Simulation summary

molybdenum (110) (clean starting surface, added nitrogen coverage 4.8 nm⁻²), recoil ejection of Mo from the surface, Mo launched straight out along the surface normal, E_recoil = 10.45 eV, 10×Mo-Mo + 2×Mo-N bonds, 0.94 Å under the highest atom, A = 0.84 nm², T = 0 K, one run
functional: r²SCAN molecular dynamics
out-of-plane kinetic energy of the molybdenum atom at 13.08 fs: 9.03 eV
out-of-plane kinetic energy of the molybdenum atom at 23.96 fs: 7.88 eV
out-of-plane kinetic energy of the molybdenum atom at 37.92 fs: 6.73 eV
out-of-plane kinetic energy of the molybdenum atom at 50.6 fs: 5.54 eV
out-of-plane kinetic energy of the molybdenum atom at 67.28 fs: 4.15 eV
out-of-plane kinetic energy of the molybdenum atom at 86.92 fs: 2.91 eV